Within r2SCAN, AgGeP in R3m, No. 160 (in the unit cell of NaGeP) is found to have an average nearest-neighbour interatomic distance of 2.602 Å and an average nearest-neighbor distance at the 14-coordinate Ag site of 3.364 Å.